First-principles data

crystal  functional  largest ωLO among the polar modes [1/cm]
rynersonite (calcium metatantalate)  r2SCAN  894